- CsMgInAs2(010) surface [C2/m], 6.6 Å thick layer: MS0 (remark: doubtful: it includes the strain energy of another functional's geometry) surface formation energy 0.50 J m-2
- Ag2HgGeS2Se2 [Fmm2], (110) surface, 5.8 Å film: optPBE-vdW (remark: doubtful: it includes the strain energy of another functional's geometry) surface formation energy 0.48 J m-2
- Pt3CuAl6(11-20) surface [P3m1], 4.2 Å thick layer: GGA-PBEsol surface formation energy 1.54 J m-2
- MgIn2(001) surface [C2/c], 13.7 Å thick layer: r²SCAN+D3(BJ) (remark: doubtful: it includes the strain energy of another functional's geometry) surface formation energy 0.78 J m-2
- YNb2B6(10-10) surface [P6/mmm], 18.8 Å thick layer: r²SCAN surface formation energy 3.68 J m-2
- BaZnIn3(100) surface [I4mm], 4.7 Å thick layer: r²SCAN+rVV10 surface formation energy 0.81 J m-2
- CoPtPdNi(100) surface [I-4m2], 5.6 Å thick layer: BLYP (remark: doubtful: it includes the strain energy of another functional's geometry) surface formation energy 1.23 J m-2
- Co3Ga2Al [P4/mmm], (110) surface, 6.0 Å film: r²SCAN+rVV10 (remark: doubtful: it includes the strain energy of another functional's geometry) surface formation energy 2.23 J m-2
- CaRhN(110) surface [P4/mmm], 12.6 Å thick layer: r²SCAN+SOC surface formation energy 0.85 J m-2
- NaHClBr(010) surface [Cm], 8.8 Å thick layer: LDA (remark: doubtful: it includes the strain energy of another functional's geometry) surface formation energy 0.17 J m-2
- ZrMnP(010) surface [Pnma], 5.4 Å thick layer: PET-OMat-S (machine-learned potential) surface formation energy 2.10 J m-2
- MgLuAlO4(11-20) surface [R3m], 5.0 Å thick layer: BEEF-vdW (remark: doubtful: it includes the strain energy of another functional's geometry) surface formation energy 1.27 J m-2